Computed values

NdThGeP in I41md / r2SCAN+rVV10 (remark: 4f moments left out) / magnetic moment per atom: 0.0 μB per atom